Calculated properties

LaHfN2 (space group R-3m, No. 166) by r²SCAN → electrical resistivity at 300 K 21.6 μΩ-cm
ScAuSi (space group P-6m2, No. 187) by PBEsol → electrical resistivity at 300 K 50.8 μΩ-cm